Calculated properties

| formula | method | remark | result |
|---|---|---|---|
| orthorhombic MgGeN2(100) grown on orthorhombic KCuO2(010), fit 3 | r²SCAN+rVV10 with HSE06 band edges | - | VBO (MgGeN2 − KCuO2) -0.257 eV; CBO (MgGeN2 − KCuO2) 0.966 eV |
| Pnma Sr2Si(100) on Fd-3m Ge(111) | r²SCAN+rVV10 | - | separation work 1.37 J/m²; minimum distance across the interface d_min 2.66 Å; dipole-induced potential shift at the interface -2.72 eV |
| spinel ZnCr2O4(111) grown on rhombohedral Al4C3(0001) | r²SCAN+rVV10 with HSE06 band edges | - | VBO (ZnCr2O4 − Al4C3) -1.74 eV; CBO (ZnCr2O4 − Al4C3) 0.369 eV |
| film of face-centered cubic Pt(100) on cubic InAs(100) | r²SCAN+rVV10 | this method failed a lab check: work of separation | separation work 3.61 J/m² |